Compound; Space group; Method; Calculated bandgap energy [eV]
trigonal Hf5Al2S12; P-3m1, No. 164; DFT-HSE06; 1.47